Computed values

Calculations on Rh3Mg2In (P-3m1) with WC (remark: doubtful: it includes the strain energy of another functional's geometry) yield a ΔE_mix vs. Pm-3m RhIn and Pm-3m RhMg of -80.55 meV per atom.